Computed values

The (110) surface of Sc2GeO5 in C2/c was studied in r²SCAN+rVV10, where its surface energy σ equals 1.2 J/m2.
Within r²SCAN+rVV10, the (101) facet of I₅In₃Sn in P2₁2₁2₁ is found to have a surface energy σ of 0.2 J/m2.
Within r2SCAN meta-GGA, the (110) surface of MoMn2B4 in Immm is found to have a surface energy σ of 2.1 J/m2.
Within DFT (PBEsol), the (01-12) facet of Mo₃Nb₄Ti in R-3m is found to have a surface energy σ of 2.9 J/m2.
Within r2SCAN meta-GGA, the (112) facet of AgKSn₃ in I4mm is found to have a surface energy σ of 0.4 J/m2.
Within r2SCAN meta-GGA, the (001) facet of IrNiP in Pnma (NSP calculation) (remark: perhaps lowered by a distortion) is found to have a surface energy σ of 1.6 J/m2.
The (100) facet of spinel cadmium aluminate (different surface termination) was studied in r2SCAN meta-GGA (remark: may be polar), where its surface energy σ equals 1.8 J/m2.
The (10-10) facet of As₂CoHfY in P6₃mc (NSP calculation) was studied in r2SCAN meta-GGA, where its surface energy σ equals 1.6 J/m2.
Within r2SCAN meta-GGA, the (111) facet of half-Heusler MgPdSb is found to have a surface energy σ of 0.9 J/m2.
Within r2SCAN meta-GGA, the (100) facet of ordered GaSb₀.₂₅P₀.₇₅ in P-43m is found to have a surface energy σ of 0.9 J/m2.
Within r2SCAN meta-GGA, the (2-1-11) surface of Zr6CN2 in P-31m is found to have a surface energy σ of 1.6 J/m2.
Within r2SCAN meta-GGA, the (100) facet of CoMgNi in Imma is found to have a surface energy σ of 2.0 J/m2.